DFT results

We ran r2SCAN on MgCo₂Ga₂ intermetallic (space group P4/mbm) and found that its electron occupation of the 3d subshell per cobalt atom is 8.0, its barycentre of the filled part of the Co 3d band referenced to the Fermi energy is -2.04 eV, its electron occupation of the 4s subshell per gallium atom is 1.2, its barycentre of the filled part of the Ga 4s band referenced to the Fermi energy is -7.29 eV, its electron occupation of the 4p subshell per gallium atom is 2.7 and its barycentre of the filled part of the Ga 4p band referenced to the Fermi energy is -3.88 eV.
We ran r²SCAN + spin-orbit coupling on PbYSbI2 (space group P3m1) and found that its band gap Eg including spin-orbit coupling (r2SCAN) is 1.14 eV.
We ran r2SCAN on CeNiB4 (space group I4/mmm) and found that its bare intraband plasma frequency ħω_p is 2.04 eV, its minimum principal-axis bare plasma energy ħω_p,min is 1.98 eV, its lowest plasmon frequency is 17.60 eV, its Q_LSP (−ε′/ε″) at 633 nm is 0.06, its fraction of incident sunlight absorbed by an opaque specimen is 46 % and its fraction of daylight transmitted by a 10-nm-thick film is 30 %.
We ran HSE06 on Li4(OH)3Br (space group P21/m) and found that its computed E_gap is 6.19 eV.
When Sc₄Ir₂Ga intermetallic (space group R3̄m) is calculated with r2SCAN, the plasma frequency ωp is 2.97 eV, the rms electron group velocity at EF is 3.60 ×10⁵ m/s, the ρ0 × λ is 20.6 ×10⁻¹⁶ Ω m², the smallest principal plasma frequency is 2.86 eV, the ωp,max is 3.18 eV and the resistivity–mean free path product along the best axis is 17.8 ×10⁻¹⁶ Ω m².
When silver palladium indium oxide (AgPdInO₄) (space group Imma) is calculated with r2SCAN, the electron occupation of the 4d subshell per silver atom is 9.8, the centre of gravity of the occupied Ag 4d states with respect to the top of the valence band is -2.01 eV, the electron occupation of the 4d subshell per palladium atom is 7.9, the centre of gravity of the occupied Pd 4d states with respect to the top of the valence band is -4.10 eV, the electron occupation of the 5s subshell per indium atom is 0.6 and the centre of gravity of the occupied In 5s states with respect to the top of the valence band is -5.29 eV.
When Fe₃OF₇ (space group Cc) is calculated with r²SCAN+U, the total magnetic moment per atom is 0.00 μB per atom.
When LaY₂Ag intermetallic (space group P4/mmm) is calculated with r2SCAN, the average QTAIM atomic volume of La is 37.2 Å3, the average QTAIM atomic volume of Y is 23.4 Å3 and the average QTAIM atomic volume of Ag is 33.5 Å3.
When Cs₂H₃AsSeO₈ (space group P1̄) is calculated with r2SCAN, the formation enthalpy is -1.34 eV/atom.
We ran r2SCAN on gadolinium cobalt silicide (GdCo₉Si₂) (space group I4₁/amd) and found that its atomic volume is 12.3 Å³ per atom.
We ran r2SCAN on B6Sb (space group R-3m) and found that its electron occupation of the 2p subshell per boron atom is 2.4, its electron occupation of the 5s subshell per antimony atom is 1.3, its centre of gravity of the occupied Sb 5s states with respect to the top of the valence band is -9.06 eV, its electron occupation of the 5p subshell per antimony atom is 2.9 and its centre of gravity of the occupied Sb 5p states with respect to the top of the valence band is -2.61 eV.
When lanthanum nickel phosphide (LaNi₅P₃) (space group Cmcm) is calculated with r2SCAN, the elastic shear modulus is 77.9 GPa, the Young's modulus E is 203 GPa, the lateral contraction ratio ν is 0.30, the volumetric mass density is 7.25 g/cm^3, the inverse volume compressibility is 173 GPa and the AU is 0.21.
When Ba2PtGaAl2 (space group P4mm) is calculated with r2SCAN, the abs. cross section per particle volume (small sphere in water, 400–700 nm) is 20 μm²/μm³ and the abs. cross section per particle volume (small sphere in water, 700–1350 nm) is 4.7 μm²/μm³.
We ran r²SCAN+rVV10 on barium gadolinium scandium sulfide (Ba₃GdScS₆) (space group R3̄c) and found that its energy above the hull (EAH) is 0.0 meV atom⁻¹, its cohesive energy is 5.52 eV/atom and its volumetric mass density is 4.59 g/cm^3.
When CuSb(PO₄)₂ (space group P2₁/m) is calculated with r²SCAN shifted to the HSE06 gap, the refractive index in the long-wavelength limit is 3.16, the clamped-ion dielectric permittivity ε(∞) is 10.0, the long-wavelength birefringence is 2.321, the double refraction for 589 nm light is 1.582, the absorption threshold for vertical transitions at α = 1 μm⁻¹ is 1.06 eV and the computed absorption onset relative to the band gap is 0.06 eV.
When Nb₂FePt intermetallic (space group P4/mmm) is calculated with r2SCAN, the saturation magnetization is 0.27 T and the spin polarization P at the Fermi energy is 28 %.
We ran r2SCAN on lanthanum manganese nickel arsenide (La₂MnNi₃As₄) (space group P4̄m2) and found that its magnitude of e²qQ/h at the Mn site is 2.69 MHz and its frequency of the uppermost Mn NQR line is 0.808 MHz.
When calcium hafnium tantalum phosphide (Ca₂HfTaP₄) (space group P2/m) is calculated with r2SCAN, the mean Bader effective charge QB of Ca is 1.40 e, the mean Bader effective charge QB of Hf is 1.92 e, the mean Bader effective charge QB of Ta is 1.72 e and the mean Bader effective charge QB of P is -1.61 e.
When vanadium iron germanide (V₂Fe₃Ge₂) (space group R3m) is calculated with r2SCAN, the electron occupation of the 3d subshell per vanadium atom is 3.9, the centre of gravity of the occupied V 3d states with respect to the top of the valence band is -2.18 eV, the electron occupation of the 3d subshell per iron atom is 7.1, the centre of gravity of the occupied Fe 3d states with respect to the top of the valence band is -1.75 eV, the electron occupation of the 4s subshell per germanium atom is 1.4 and the centre of gravity of the occupied Ge 4s states with respect to the top of the valence band is -9.66 eV.
When potassium bismuth oxide (KBiO₃) (space group Pn3̄) is calculated with r2SCAN, the energy offset between the first and second valence bands is 0.00 eV.
When barium manganese tin sulfide (BaMnSnS₄) (space group Fdd2) is calculated with r²SCAN+rVV10, the average QTAIM atomic volume of Ba is 26.8 Å3, the average QTAIM atomic volume of Mn is 14.3 Å3, the average QTAIM atomic volume of Sn is 18.1 Å3 and the average QTAIM atomic volume of S is 31.9 Å3.
We ran r2SCAN on nickel iron selenide (NiFe₂Se₄) (space group C2/m) and found that its total magnetic moment per atom is 0.66 μB per atom.
We ran r2SCAN on La₃Rh₄Zn₄ intermetallic (space group Immm) and found that its electron occupation of the 5d subshell per lanthanum atom is 2.3, its barycentre of the filled part of the La 5d band referenced to the Fermi energy is -2.57 eV, its electron occupation of the 4f subshell per lanthanum atom is 0.2, its barycentre of the filled part of the La 4f band referenced to the Fermi energy is -1.78 eV, its electron occupation of the 4d subshell per rhodium atom is 8.6 and its barycentre of the filled part of the Rh 4d band referenced to the Fermi energy is -2.16 eV.
We ran r²SCAN+rVV10 on C16H28Cl2F6P2Pd (space group P-1) and found that its formation enthalpy is -0.40 eV/atom.